[HSE06] Au2Ag2In3Sn5 (Fmm2): ΔH_f = -0.05 eV/atom
[MACE-MPA-0 (machine-learned potential)] Ba4SrAu2S8 (I4/mmm): ΔH_f = -1.36 eV/atom